DFT results

Task: estimate the hybrid DFT (HSE06) result for S on Si's site near the interface of SiO2 on Si(001) (4.0 Å into the Si from interface 1) (remark: one site in one model; shallow levels aren't counted).
Answer: stable charge with the Fermi level at the VBM of Si 2 e and stable charge with the Fermi level at the CBM of Si 0.00 e

Q: What does HISS give for V_O near the Al2O3/Si(001) interface (6.7 Å into the amorphous Al2O3 from interface 2, the lower (001) face of Si against Al2O3, at a site bonded to 3 Al) (remark: one site in one model; shallow levels aren't counted; a lower structure may be missing)?
A: The stable charge with the Fermi level at the VBM of Si is 2 e and the stable charge with the Fermi level at the CBM of Si is 0.00 e.

Q: What does DFT (r2SCAN) give for a Si vacancy with added 2 H near the interface of Si4O5N2 on Si(001) (3.4 Å into the Si from interface 1) (remark: one site in one model; shallow levels aren't counted)?
A: The stable charge with the Fermi level at the VBM of Si is 0.00 e and the stable charge with the Fermi level at the CBM of Si is -1 e.

Q: What does DFT (r2SCAN) give for V_N + F near the Si3N4/Si(001) interface (0.3 Å into the amorphous Si3N4 from interface 1) (remark: one site in one model; shallow levels aren't counted; the defect moves or rebonds away from this site; includes a wider rearrangement of the stack; its depth differs with its charge)?
A: The stable charge with the Fermi level at the VBM of Si is 2 e and the stable charge with the Fermi level at the CBM of Si is 0.00 e.

Q: What does hybrid DFT (HSE06) give for a silicon monovacancy near the interface of Si2N2O with the (001) face of silicon (5.2 Å into the Si from interface 1, at a site bonded to 4 Si) (remark: one site in one model; shallow levels aren't counted; a nearby site is lower; a lower state of another sort isn't counted)?
A: The stable charge with the Fermi level at the VBM of Si is 0.00 e and the stable charge with the Fermi level at the CBM of Si is -1 e.